Simulation summary

Within ωB97M-V/SMD//B3LYP-D4, Si–O bond cleavage by HF in the low-k organosilicate cluster model Si(CH₃)(OH)₂-OSiH₃ in aqueous solution (extra explicit waters: 3, etchant: 1 M, mechanism: associative) (remark: this method missed its lab check; the change with temperature is unreliable) is found to have an overall free-energy barrier ΔG‡ (80 °C, largest climb from the reactants or any earlier minimum) of 82.3 kJ mol⁻¹ and a log₁₀(k_TST/s⁻¹) per bond (80 °C, [etchant] = 1 M) of 0.7.
Within r2SCAN meta-GGA, an O atom (bonded to 4 In; 3.10 Å from the defect) at an O vacancy (charge +2; the missing O was bonded to 2 In and 1 Zn; nearest metals Zn at 2.1 Å, In at 2.4 Å, In at 2.4 Å, Zn at 3.0 Å and In at 3.3 Å) in a-In–Ga–Zn–O with cation ratio In:Ga:Zn = 5:1:6 (remark: not checked against measurements; a learned potential made the glass; includes a lasting rearrangement of the glass; without the cell's charged background, about 0.2 eV higher per unit of positive charge; with the core hole its sign may differ) is found to have an O 1s binding energy shift without final-state effects, relative to the O average in the defect-free film of 0.19 eV and an O 1s BE shift (initial state only, same atom, defective minus pristine) of 0.07 eV.
The band of the rock of BH2 bonded to two Ge (one mode per cell) at the reacting site after the step BH3(g) + H* → BH2* + H2(g) (at a surface Ge atom next to Ge) on H:Si(001)-2×1 (2.4 nm² surface cell) was studied in r²SCAN+rVV10 (remark: the product may have lower forms), where its harm. freq. equals 602 cm-1 and its harmonic vibrational frequency upon H-to-D isotopic substitution equals 465 cm-1.
O on F's site next to O on F's site in CaF2 (space group Fm-3m) (charge 0, atom: O with 1 O at 1.54 Å and 4 Ca at 2.26 to 2.66 Å, part of the defect) was studied in r2SCAN meta-GGA, where its O Bader charge q (ground state) equals -0.79 e.